Task: estimate the r2SCAN+rVV10 result for h-BN (monolayer, free-standing), defect: Mo_N (remark: the conduction band edge is a weakly bound state; such values missed their lab check).
Answer: transition level below conduction band (+1/0) 4.85 eV and transition level below conduction band (0/-1) 1.35 eV